{"formula": "diffusion of Al along the fcc Cu Σ5 (210)[001] symmetric tilt GB", "xc": "RPBE", "remark": "the same calculation in r2SCAN missed its lab check", "activation energy including any defect formation (along [001]) [eV]": 0.68, "activation energy including any defect formation (along [1-20]) [eV]": 0.68, "activation energy in the easiest direction minus the bulk's [eV]": -0.96, "activation energy in the easiest direction minus the bulk's, plus the segregation energy [eV]": -1.05}